| Compound | Symmetry | Case | Method | Result |
|---|---|---|---|---|
| HfO4Sn | Cmmm | P = 7.5 GPa | r²SCAN | calculated band gap 3.31 eV |
| silver metaphosphate (AgPO3) | C2/m | same cell size and shape as AgAsO3 | GW (G0W0 from HSE06) | calculated smallest direct gap 2.825 eV |
| NaRhF6 | R-3 | -1.6% biaxial strain in the (0001) plane | r2SCAN+D3(BJ) | density of states within about 0.2 eV of the Fermi level 0.675 states/eV per atom; spin polarisation near the Fermi level -100 %; largest spin moment on one atom 1.096 μB; energy relative to the unstrained cell 0.482 meV/atom; mean in-plane stress, positive in tension -0.461 GPa |
| MoGaOCl4 | C2 | - | HSE | net moment 0.14 μB per atom |
| AlZn | R-3m | - | r²SCAN | density of states within about 0.2 eV of the Fermi level 0.310 states/eV per atom; Drude plasma energy (mean over directions) 10.40 eV; Drude plasma energy (in the basal plane) 9.989 eV; Drude plasma energy (along c) 11.19 eV; resistivity times mean free path, ρλ (mean over directions) 6.955 10⁻¹⁶ Ω m²; resistivity times mean free path, ρλ (in the basal plane) 7.338 10⁻¹⁶ Ω m² |
| Al4BNP4 | R3m | - | mBEEF | calculated smallest direct gap 1.113 eV |
| wurtzite ZnS | P63mc | +6.75% shear strain between [1-100] and [0001] | r²SCAN | energy relative to the unstrained cell 8.213 meV/atom; shear stress 1.983 GPa |
| MgBiO3 | R-3 | - | BEEF-vdW | calculated smallest direct gap 0.913 eV |